DFT results

compound; space group; functional; result
GdScCCl2; P3m1; r²SCAN + SOC; "Gd orbital moment for magnetization along the c axis 0.010 μ_B; local orbital moment on Gd for spin quantisation along the a axis 0.011 μ_B"
Tl2MnGeCl6; R-3; r²SCAN + SOC; "orbital moment μL of Mn for spins parallel to [1 0.04 0.01] 0.005 μ_B; orbital moment μL of Mn for spins parallel to [0.45 1 0.36] 0.005 μ_B"
BaSr2Fe2N4; Immm; r²SCAN + SOC; "orbital moment μL of Fe for spins parallel to [0.04 1 0] 0.030 μ_B; Fe orbital moment for magnetization along the c axis 0.034 μ_B"
Ba4Mn2O7; Cmce; r²SCAN + SOC; "Mn orbital moment for magnetization along the c axis -0.011 μ_B; orbital magnetic moment of manganese with spins along the b axis -0.009 μ_B"